tetragonal MnTa₂O₆ (manganese(II) tantalate) in P4₂/mnm, #136, evaluated at temperature T = 600 K by r2SCAN+U -> wavenumber below which vibrational modes carry 50% of the heat current 69 cm⁻¹, wavenumber below which vibrational modes carry 90% of the heat current 264 cm⁻¹